First-principles data

1. Ir_3 on α-Al<sub>2</sub>O<sub>3</sub>(0001) with 15.3 μ-OH per nm² (hydroxylated surface), minimum-energy configuration found, non-reacted with the surface: PBEsol (remark: the same calculation in r2SCAN+rVV10 missed its lab check) energy released per atom when isolated adatoms aggregate into the cluster (positive if exothermic) 2.44 eV, energy required to detach a single atom from the cluster onto the bare surface as an isolated adatom 3.67 eV, energy per atom relative to the bulk metal 4.19 eV, per-atom atomisation energy of the adsorbed cluster into gas-phase atoms, leaving the clean slab 4.18 eV
2. a 3-atom Ta cluster on monolayer 1T-HfS2, lowest form found, unreacted with the surface: PBEsol (remark: the same calculation in r2SCAN+rVV10 missed its lab check; a much lower form may have been missed; rests on an intact structure that is metastable against reacting with the surface) energy released per atom when isolated adatoms aggregate into the cluster (positive if exothermic) -0.10 eV, energy required to detach a single atom from the cluster onto the bare surface as an isolated adatom 0.75 eV, energy per atom relative to the bulk metal 2.69 eV, per-atom atomisation energy of the adsorbed cluster into gas-phase atoms, leaving the clean slab 6.24 eV
3. Mo_3 on TiN(111) with the next N plane completely substituted by F, minimum-energy configuration found, non-reacted with the surface: PBEsol (remark: the same calculation in r2SCAN+rVV10 missed its lab check; rests on an intact structure that is metastable against reacting with the surface; an idealized termination) energy released per atom when isolated adatoms aggregate into the cluster (positive if exothermic) 2.78 eV, energy required to detach a single atom from the cluster onto the bare surface as an isolated adatom 3.68 eV, energy per atom relative to the bulk metal 4.28 eV, per-atom atomisation energy of the adsorbed cluster into gas-phase atoms, leaving the clean slab 2.84 eV
4. 2-atom Ti cluster on clean beta-phase Mo<sub>2</sub>N(001), minimum-energy configuration found, non-reacted with the surface: PBEsol (remark: the same calculation in r2SCAN+rVV10 missed its lab check; rests on an intact structure that is metastable against reacting with the surface) energy released per atom when isolated adatoms aggregate into the cluster (positive if exothermic) 0.20 eV, energy required to detach a single atom from the cluster onto the bare surface as an isolated adatom 0.41 eV, energy per atom relative to the bulk metal 0.48 eV, per-atom atomisation energy of the adsorbed cluster into gas-phase atoms, leaving the clean slab 5.34 eV